Calculated properties

Formula, Symmetry, System, Functional, E_vac − EF [eV], measured
BiTeSe4, "P2/m, #10", (20-1) slab, r2SCAN+rVV10, 4.90, -
Th4Ge3N2, "C2/m, #12", (20-3) slab, r2SCAN, 3.59, -
Fe8Co2Cu, "C2/m, #12", (40-1) slab, r2SCAN, 4.03, -
MgRhSb, F-43m, (100) surface, PBEsol, 4.09, -
Ti2S3, "C2/m, #12", (010) slab, r2SCAN, 4.59, -
TiSb2, "I4/mcm, #140", (112) slab, r2SCAN, 4.47, -
SrAu3Ge, "P4/nmm, #129", (100) slab, r2SCAN, 4.09, -
YTh2B6C3, "P6/mmm, #191", (0001) slab, r2SCAN, 2.89, -
tetragonal Nb5Ge3, -, (211) slab, r2SCAN, 4.26, -
LiBaN, "P42/mmc, #131", (110) slab, r2SCAN, 1.53, -
Y3Os, Pnma, (021) surface, r2SCAN, 2.96, -
Co2Al9, "P21/c, #14", "(111) slab, non-spin-polarized", r2SCAN, 4.09, -
TiCoPt, "P4/nmm, #129", (112) slab, r2SCAN, 4.13, -
C54 TiGe2, "Fddd, #70", (010) slab, r2SCAN, 4.61, -
LaZnSn, "P63/mmc, #194", (10-14) slab, r2SCAN, 3.69, -
C49 TiSi2, "Cmcm, #63", (151) slab, r2SCAN, 4.37, TiSi2 (Fddd): work function 3.95 eV